Calculated properties

optB88-vdW//rev-vdW-DF2 gives the reaction CH2CHCH2O* → CH2CHCH2* + O* on Ni(111) (remark: the same calculation in rev-vdW-DF2 missed its lab check) an activation barrier relative to the adsorbed reactant of 0.47 eV.

binary-encounter-Bethe (BEB) theory on Hartree-Fock orbitals with an ωB97M-V threshold predicts that gaseous ZnCl2(C2H4) (name: dichloro(ethylene)zinc) (remark: this method missed its lab check) has a peak total electron-impact ionisation cross-section of 13.5 Å².

r²SCAN+rVV10 gives one Cd atom on free-standing monolayer 1H-MoTe2 with one Mo vacancy (where it lands, in a periodic sheet of 62 atoms) a HOMO level, with the atom-side vacuum level as zero of -4.70 eV and an E_LUMO − E_vac (atom side) of -4.26 eV.

HISS gives threefold-coordinated Si atom bonded to two Si and one O, close to the HfSiO4/Si(001) interface (0.6 Å into the Si from interface 2, the lower (001) face of Si against HfSiO4, total charge 0, reaction: Si-Cl + H2O → Si-OH + HCl) (remark: one path at one site in one model; more than one step, with one saddle converged; not checked against measurements) a reverse energy barrier of 0.18 eV.

PBEsol on r²SCAN geometries predicts that the recoil ejection of Si(CH3) from the surface of α-cristobalite SiO2(101) with 4.9 Si-CH3 per nm² (kick along the outward normal to the group Si(CH3) as a whole, which has 3 Si-O bonds to the surface and whose Si lies 2.42 Å below the highest atom, 1.63 nm² cell at 0 K) (remark: not checked against measurements) has a neutral Si(CH3) removal energy at frozen geometry of 16.39 eV.

PBEsol ΔSCF on r²SCAN+rVV10 geometries gives an Al atom (in C4H10AlO; bonded to O and C, and to 2 N of the surface) of the adsorbed product of the step N-H* + AlMe2(OiPr) → N-AlMe(OiPr)* + CH4 on NH/TiN(111) (1 ML, bulk-continuation N sites) (coverage 1.08 per nm²) (remark: its lab check passed, but had no case like this; an idealized termination; its calibration, in a metal, may not carry over; the product may have lower forms; the hole is probably overscreened in this small cell) an EB(Al 2p3/2) (EF = 0, calibrated to one experimental line) of 73.23 eV.

DLPNO-CCSD(T)/CBS//B3LYP-D4 plus ωB97M-V/SMD solvation gives OH⁻-induced Si–Si cleavage of SiH(SiH3)2-SiH3 in water (cluster model for Si) (2 further explicit waters, etchant at 1 mol/L, associative path) (remark: this method missed its lab check) a maximum Gibbs energy rise from the reactants or any minimum to a later transition state at 25 °C of 54.5 kJ mol⁻¹ and a lg(k/s⁻¹) per bond from Eyring theory at 25 °C and c(etchant) = 1 mol/L of 3.2.

HSE06 hybrid DFT predicts that Ca incorporated on the Sc sublattice (Ca_Sc) in ordered Sc0.125Al0.875N [Cm] (an ordered alloy, with the pure elements as reservoirs) (remark: a lower state may be missing; a hybrid suits this metal reservoir poorly; not checked against measurements) has a ΔHf (EF = E_VBM + Eg/2) of 3.56 eV, a lowest-formation-energy charge state at midgap of -1 e, a formation energy at the VBM for charge state +2 of 3.95 eV, a formation energy at the VBM for charge state +1 of 4.38 eV, a formation energy at the VBM for charge state 0 of 4.91 eV and a formation energy at the VBM for charge state -1 of 6.24 eV.

ωB97M-V/SMD//B3LYP-D4 with 12 explicit outer waters gives the aqueous complexation of [Zn(H2O)6]²⁺ by C10H8N2 yielding [Zn(C10H8N2)(H2O)4]²⁺ + 2 H2O (ligand, in any protonation state: 2,2′-bipyridine) (remark: this method missed its lab check; the method's mean absolute error on like measurements is 2.5 log units) a log K for binding at 25 °C of 8.5 and a standard reaction Gibbs energy at 25 °C of -48.4 kJ mol⁻¹.

r²SCAN+rVV10 predicts that Ge(110), with one H on each top Ge atom, after adsorbing 2.9 HCl per nm² (1.36 nm² cell) (remark: a rebuilt layer, which a real surface needn't reach) has a mean net atomic charge (Bader) of added H with 1 Ge neighbours of -0.29 e and a mean H-Ge bond length for added hydrogen bonded to 1 Ge of 1.528 Å.

r²SCAN ΔSCF on r²SCAN+rVV10 geometries gives a surface Mo atom (bonded to 10 Mo, and to Co of the adsorbate; level with the adsorbate-free surface's top heavy atom; one of 4 alike) beside the adsorbed product of the step CoCp2 → Co(C5H5)* + C5H5* on bare Mo(110) surface (coverage 0.89 per nm²) (remark: its lab check passed, but had no case like this; the product may have lower forms) an EB(Mo 3d5/2) (EF = 0, calibrated to one experimental line) of 227.73 eV, a Mo 3d5/2 BE shift from the substrate signal of -0.16 eV, an initial-state contribution to the Mo 3d5/2 core-level shift relative to the substrate peak of -0.05 eV and a screening component of the substrate-referenced molybdenum 3d5/2 binding-energy shift of -0.11 eV.

harmonic transition-state theory on r²SCAN+rVV10//rev-vdW-DF2 gives the reaction H2* → 2 H* on Si-terminated PtSi(011) (axes b < a < c) precovered with 11.4 F per nm² (1.58 nm² cell) (remark: the same calculation in rev-vdW-DF2 missed its lab check on clean surfaces' barriers; the surface itself rearranges; the layer rearranges into a lower form than its reference; an adsorbed state may be short-lived; the layer has a lower arrangement that the search missed; counts from the reactant's rearranged layer; the search may have missed a lower arrangement of the layer; may include a further rebuilding of the surface; the layer is metastable) a log10 kf(200 °C) in s⁻¹ of -2.8, a log10 kf(300 °C) in s⁻¹ of -0.6 and a log10 kf(400 °C) in s⁻¹ of 1.0.

a mean-field microkinetic model on r²SCAN+rVV10//rev-vdW-DF2 (worse than guessing on published processes) gives thermal ALD of Ru on Ru(10-11) from Ru(CH2CHCHCH2)(PhEt), then H2O (doses: 10 Pa for 2 s then 100 Pa for 10 s, with 5 s purges, PhEt: ethylbenzene) (remark: this model missed its lab check; the precursor already loosens a ligand as it lands; the model has no sink for the precursor's carbon, so any that stays limits growth) a low-temperature edge of the ALD window for temperatures scanned from 50 to 400 °C of 325 °C.

HSE06 on r²SCAN geometries predicts that an O atom (bonded to 3 Zn; to 4 Zn without the defect; 3.65 Å from the defect) at an O vacancy (charge +2; the missing O was bonded to 1 In, 1 Ga and 2 Zn; nearest metals Zn at 2.2 Å, Ga at 2.3 Å, Zn at 2.4 Å, In at 2.6 Å and Zn at 3.4 Å) in amorphous indium gallium zinc oxide with an atomic ratio of In:Ga:Zn = 2:1:3 (remark: such values missed their lab check; a learned potential made the glass) has a nuclear quadrupole coupling constant C_Q of ¹⁷O of 2.13 MHz.

r²SCAN molecular dynamics predicts that the recoil ejection of AlF from the surface of fluorinated α-Al2O3(0001), with 15.3 bridging F per nm², then modified (O replaced by 2 F: 2.9 per nm²) (kick along the outward normal to the group AlF as a whole, which has 5 Al-F bonds to the surface and whose Al lies 1.35 Å below the highest atom, 1.37 nm² cell at 0 K) (remark: not checked against measurements; may be off, as the trajectory didn't conserve energy well) has an outward translational energy of desorbed AlF3 (estimated, 6.767 eV recoil) of 0.07 eV.

PBE0-D3(BJ)/SMD//B3LYP-D4 predicts that the aqueous cleavage of the Si-N bond of SiF3-NHCH3 (a cluster model of SiCN) by water (3 further explicit waters, in pure water, associative path) (remark: this method missed its lab check; a structure keeps a stray imaginary mode) has a ΔG(separated reactants → TS2) at 25 °C (H transfer) of 14.2 kJ mol⁻¹.

r2SCAN meta-GGA gives antipolar orthorhombic (Pbca) HfO2 with In on 6.25% of the cation sites and compensating vacancies on 1.56% of the O sites (clamped to the polar phase's (111) plane at 0% biaxial strain, in its own lowest orientation, one quasi-random Hf30In2O63 cell) (remark: not checked against measurements) a shortest pseudocubic lattice parameter of 5.028 Å, an intermediate axis length of the pseudocubic unit cell of 5.062 Å and a max(apc, bpc, cpc) of 5.240 Å.

HISS gives interstitial H near SiO2 on polar Al0.25Ga0.75N faces (2.4 Å into the amorphous SiO2 from interface 1, the metal face, (0001), of Al0.25Ga0.75N against SiO2, bonded to 1 O at charge +1, bonded to 1 Al + 1 Si at charge -1) (remark: one site in one model; a metastable level in HSE06; the H stays a proton, with its electrons on the stack's own atoms; its depth differs with its charge; the same calculation in HSE06 missed its lab check) a thermodynamic charge transition level ε(0/-1) referenced to the Al0.25Ga0.75N valence band maximum of 2.21 eV.

r2SCAN meta-GGA predicts that an O atom (bonded to 2 Ga and 2 Zn; 3.57 Å from the defect) at an O vacancy with one H 2.6 Å away (charge -1; as H on metal; the missing O was bonded to 4 Zn; the metals nearest to the vacant site are Zn at 1.5 Å, Zn at 1.6 Å, Zn at 1.8 Å, Zn at 2.1 Å and Zn at 3.5 Å) in amorphous ternary oxide containing gallium and zinc in a mole ratio of 1 to 2 (remark: not checked against measurements; a learned potential made the glass; metals trap two of the electrons, and in HSE06 such forms are almost never as stable as charge +1; without the cell's charged background, about 0.2 eV higher per unit of positive charge; with the core hole its sign may differ) has an initial-state O 1s core-level shift (CLS) from the mean O binding energy in the defect-free film of 0.06 eV and a change in the atom's initial-state O 1s binding energy on introducing the defect of -0.14 eV.

rev-vdW-DF2 gives an ordered monolayer of the carboxylic acid C3H6O2 (R-COOH → RCOO* + ½ H2, R = ethyl) on bare Ta(110) (5.21 molecules per nm², 2 per cell) (remark: a carboxylate has bent over, and binds through its carbon too) an average number of bonds anchoring the adsorbate to the surface of 8 per molecule, a mean bond length between adsorbate O and surface Ta of 2.25 Å and a mean bond length between adsorbate C and surface Ta of 2.54 Å.

r2SCAN meta-GGA gives a Ga atom (neighbours O at 1.81, 1.87 and 1.89 Å; H at 1.61 Å; nearest metal Zn at 3.01 Å; 1.61 Å from the defect) at an O vacancy holding one H (charge +1; as H on metal; the missing O was bonded to 2 In, 1 Ga and 1 Zn; nearest metals Ga at 2.1 Å, In at 2.2 Å, Zn at 2.3 Å, In at 2.9 Å and Ga at 3.5 Å) in amorphous indium gallium zinc oxide with an atomic ratio of In:Ga:Zn = 2:3:1 (remark: such values missed their lab check; a learned potential made the glass) a ⁷¹Ga C_Q of 21.6 MHz and an asymmetry parameter η of the electric field gradient tensor of 0.59.

r2SCAN meta-GGA predicts that Sn diffusing by the vacancy mechanism in Mo3Al [Pm-3n] (on Mo's site, paired with a vacancy of Mo) has a Bader charge on Sn in the most stable configuration of -0.42 e, a μ(Sn) in the lowest-energy state of 0 μB, a ground-state relaxation volume of 0.9 Å3, a nearest tin-aluminum separation in the lowest-energy state of 2.73 Å and a nearest tin-molybdenum separation in the lowest-energy state of 2.84 Å.

r²SCAN+rVV10 predicts that perovskite SrZrO3 with 1 Al for Zr and 1 F for O in 8 formula units (lowest arrangement found, stress-free, space group P1) (remark: not checked against measurements) has a mean strontium–ligand distance of 2.691 Å, a shortest Sr–ligand distance of 2.475 Å, an effective number of nearest neighbors around Sr of 8.3, a maximum Sr displacement from the ideal position of 0.19 Å, a mean zirconium–ligand distance of 2.086 Å and a shortest Zr–ligand distance of 1.982 Å.

r2SCAN meta-GGA predicts that Au at the coincidence interface of Ru(0001) with O-terminated α-quartz SiO2(0001) (one solute atom per 0.82 nm², matched at 13:4 surface cells, rotated by 13.9°, SiO2 strained by -0.9% and -0.9%) (remark: this method missed its lab check; an idealized interface, with no sites tried inside the SiO2; the fracture surfaces are metastable; the bare oxygen-rich face may have a lower form) has a Rice-Wang change in cleavage work per impurity atom (negative when embrittling), impurity left on the Ru side of the cleaved interface of -0.64 eV and a ΔW_sep per unit area, solute staying with the Ru slab on separation of -0.12 J/m².

r2SCAN meta-GGA predicts that the F-O pair (F_i–O_i) in zinc blende Si0.5Ge0.5 (an ordered alloy, charge +1, Cs symmetry, atom: the defect's O, with 1 Si and 1 Ge as neighbours) has a largest eigenvalue of the on-site force-constant matrix (all other atoms held fixed) of 41.9 eV/Å², an on-site IFC (intermediate axis, other atoms fixed) of 11.2 eV/Å² and an on-site force constant along the softest direction (all other atoms fixed) of 2.25 eV/Å².

ωB97M-V/C-PCM//B3LYP-D4 predicts that the aqueous cleavage of the Si-N bond of Si(NH2)3-N(SiH3)2 (a cluster model of silicon nitride) by water (helped by acetic acid) (3 further explicit waters, etchant at 1 mol/L, associative path) (remark: this method missed its lab check; the change with temperature is unreliable; probably overstates the barrier, as another protonated group would leave first; ωB97M-V's Si-N barriers are far below those from measured etch rates) has a lg(k/s⁻¹) per bond from Eyring theory at 80 °C and c(etchant) = 1 mol/L of 4.1.

r²SCAN+rVV10 gives a slab model of the orthorhombic Pca21 Hf0.5Zr0.5O2 (111) surface (free-standing, 6 cation layers) (polar axis c, Hf and Zr in alternate planes, with 1 × (OH⁻ added on the positive face and H⁺ added on the negative face), doped with 1 Sr for Hf and 1 O vacancy per 45 Å² cell, dopants in the middle layers) (remark: not checked against measurements; the doped film is only metastable; includes a rearrangement of a face; sensitive to the arrangement of H; its sign can depend on which middle layer the dopants took) a doping-induced change in the vacuum level difference (positive polar surface minus negative polar surface) of 1.06 eV.

HSE06 ΔSCF on r²SCAN geometries gives the Ta-vacancy pair (Ta_W–Vac_Se) in 2H-tungsten(IV) selenide (2H polytype, at the measured lattice, charge -1, atom: Ta with 5 Se at 2.54 to 2.57 Å and 2 W at 3.09 Å, part of the defect) (remark: such values missed their lab check, which had only other elements; the frozen core may make Ta's shifts 10 to 20% too large) a Ta 4f core-level shift with respect to Ta_W in the -1 charge state of 0.11 eV.

LAK on r²SCAN geometries predicts that an O atom (bonded to 3 Ga; 3.07 Å from the defect) at an O vacancy (charge 0; the missing O was bonded to 2 Ga and 1 Zn; nearest metals Ga at 1.6 Å, Ga at 1.7 Å, Zn at 2.6 Å, Ga at 3.0 Å and Ga at 3.3 Å) in amorphous Ga-Zn oxide (Ga:Zn = 5:1) (remark: such values missed their lab check; a learned potential made the glass) has a nuclear quadrupole coupling constant C_Q of ¹⁷O of 4.24 MHz.

CCSD(T)//ωB97X-D3(BJ) gives the gas-phase ion-pair formation e⁻ + AgCl(PMe3) → Ag(PMe3)⁺ + Cl⁻ + e⁻ (remark: not checked against measurements) a thermochemical onset at 0 K of 6.18 eV.

r²SCAN+rVV10 predicts that wurtzite AlN co-doped with In (16.7% of cation sites) and Y (16.7% of cation sites) (stress-free, one quasi-random Al32In8Y8N48 cell, uniform polarization reversal through the layered hexagonal structure) (remark: not checked against measurements) has a switching barrier Eb of 259.3 meV per formula unit, an energy of the switched state relative to the initial state, with the dopant sites unchanged of 0.1 meV per formula unit and a Ps along c (ΔP/2) of 116.9 μC/cm2.

RPBE//rev-vdW-DF2 gives the reaction H2O2* → 2 OH* on Ir(111) precovered with 2.5 Me-amd per nm² (1.61 nm² cell, Me-amd: N,N'-dimethylacetamidinate) (remark: it binds differently on the clean surface; the clean surface's cell may differ in width) a transition-state energy relative to that on the clean surface, both referenced to the gas phase of -0.13 eV.